We ran GW (G₀W₀@PBE) on rocksalt potassium hydride and found that its computed E_gap is 6.09 eV.